Computed values

| Compound | Case | lab value | Method | Remark | Result |
|---|---|---|---|---|---|
| WB on 3C-SiC(001) | - | - | r2SCAN with HSE06 band edges | this method failed its lab check | electron barrier 0.90 eV; hole barrier 1.32 eV |
| Cd(0001)/La2Hf2O7(110) | - | - | r2SCAN+rVV10 with HSE06 band edges | this method failed a lab check: a barrier's change between two metals on one substrate | electron barrier 2.06 eV; hole barrier 3.84 eV |
| junction between InxAl1−xN (x = 0.125) and GaN, strained to GaN (0001) | - | - | HSE06 + SOC | - | electron barrier from the first layer into the second -0.651 eV; computed first layer's gap 4.338 eV; computed second layer's gap 3.223 eV |
| TaO2(100)/Ta3N5(110) | - | - | r2SCAN+rVV10 | this method failed a lab check: work of separation | work of separation 1.62 J/m² |
| junction between β-(AlxGa1−x)2O3 (x = 0.125) and β-Al0.25In0.25Ga1.5O3, strained to β-Al1.5In0.5O3 (010) | - | - | a dielectric-dependent hybrid + SOC | - | electron barrier from the first layer into the second -0.245 eV; computed first layer's gap 5.269 eV; computed second layer's gap 5.005 eV |
| Pt on a CdS(10-10) substrate | - | Pt on CdS: Schottky barrier for electrons 1.1 eV (300 K) | r2SCAN with HSE06 band edges | this method failed a lab check: a barrier's change between two contacts on one III–V crystal; this method failed a lab check: a barrier's change between two nitrides or other such compounds on Si or Ge | electron barrier 0.45 eV; hole barrier 1.71 eV |
| Nb(110) on a spinel-structured MgAl2O4(001) substrate | - | - | r2SCAN+rVV10 | this method failed a lab check: a work of adhesion's change between two substrates | work of separation 0.99 J/m²; work of adhesion (at most twice the metal's surface energy) 0.99 J/m²; contact angle 127 degrees |
| monoclinic MoO2(10-1)/Y3Ge4(001) | - | - | r2SCAN+rVV10 | - | work of separation 2.21 J/m²; shortest distance across 1.98 Å; contact potential 1.82 eV |
| Ti2N on an O-terminated diamond(001) substrate | - | - | r²SCAN | - | interface energy -4.32 J/m² |
| GeSb2Te4(0001)/KF(100) | - | - | r2SCAN+rVV10 | - | work of separation 0.17 J/m²; shortest distance across 3.62 Å; interface dipole 0.41 eV |
| ThN(111)/As2S3(010) | - | - | r2SCAN+rVV10 | - | shortest distance across 2.81 Å; interface dipole -0.13 eV |
| Im-3m Cs(110) on I-42d CuAlSe2(101) | - | - | r2SCAN+rVV10 | - | shortest distance across 3.28 Å; interface dipole -1.93 eV |
| NiB(010)/FePd(001) | - | - | r2SCAN+rVV10 | - | work of separation 3.83 J/m²; shortest distance across 2.12 Å; contact potential 0.63 eV |
| YPt3(110)/ferroelectric orthorhombic ZrO2(110) | - | - | r2SCAN+rVV10 | - | shortest distance across 2.03 Å; interface dipole 0.89 eV |
| largely disordered Y3Mo–amorphous Al2O3 interface | - | - | r2SCAN with HSE06 band edges | a learned potential made the glass; doubtful | hole barrier 5.095 eV |
| LaPd3(100)/BaSe3(100) | - | - | r2SCAN+rVV10 with HSE06 band edges | this method failed a lab check: a barrier's change between two metals on one substrate | electron barrier 1.51 eV; hole barrier 0.34 eV |
| InGaAs2(100) [zincblende (110)]/cubic CdS(110) heterostructure | - | - | HSE | not checked against measurements | valence offset (film less substrate) 1.44 eV; conduction offset (film less substrate) -0.08 eV |
| interfacial germanium impurity on silicon lattice sites, Ti5Si3(10-11) on Si(001) | 1.69×10¹⁴ per cm² | - | r²SCAN | the contact is strongly strained; an idealized interface; this method failed its lab check | segregation energy (from the interior of Si) -0.03 eV; segregation energy (from the interior of Ti5Si3) -0.17 eV; partition energy (inside Ti5Si3 less inside Si) 0.13 eV |
| As2Te3(201)/InP(110) | - | - | r2SCAN+rVV10 | - | work of separation 0.31 J/m²; shortest distance across 3.01 Å; interface dipole -0.48 eV |
| Y(0001) on a C40-structured TaSi2(0001) substrate | - | - | r2SCAN+rVV10 | this method failed its lab check | work of separation 3.45 J/m²; work of adhesion (at most twice the metal's surface energy) 2.42 J/m²; contact angle 0 degrees |
| Fm-3m Ba2MgWO6(110) on P-4m2 Si3Ge(112) [diamond structure (110)] | - | - | r2SCAN+rVV10 | - | work of separation 1.59 J/m²; shortest distance across 1.75 Å; interface dipole -2.01 eV |
| interfacial sulfur impurity on silicon lattice sites, TiSi(001) on Si(111) | 1.95×10¹⁴ per cm² | - | r²SCAN | the contact is strongly strained; a lone dopant may differ; an idealized interface; this method failed its lab check | energy relative to the main interface site (in place of Si, in the interior of Si) 1.94 eV; energy relative to the main interface site (in place of Si, in the sixth atomic layer of Si) 1.88 eV; energy relative to the main interface site (in place of Si, in the third atomic layer of Si) 1.93 eV; energy relative to the main interface site (in place of Si, in the second atomic layer of Si) 1.58 eV; energy relative to the main interface site (in place of Si, in the first atomic layer of Si) 0.78 eV; energy relative to the main interface site (in place of Si, in the first atomic layer of TiSi) 0.00 eV |
| junction between PbSnO3 and CaZrO3, strained to SrSn0.5Ti0.5O3 (001) | - | - | a dielectric-dependent hybrid + SOC | - | hole barrier from the first layer into the second 0.824 eV; computed first layer's gap 3.190 eV; computed second layer's gap 6.181 eV |
| Pt3Ge(101)/BaMg2Sb2(0001) | - | - | r2SCAN+rVV10 | this method failed a lab check: work of separation | work of separation 1.81 J/m² |